wurtzite gallium nitride, native N interstitial (N_i), charge 0, spin 1/2, about Cs symmetry, nucleus: Ga with 4 N at 1.92 to 1.95 Å, 4.56 Å from the atom with the most spin, mean of 2 alike by DD-PBE0 on HSE06 geometries (remark: the isotropic part lacks core polarization) => A_iso(⁶⁹Ga) 8.85 MHz, b(⁶⁹Ga) (axial hf term, A∥ = a + 2b) 1.13 MHz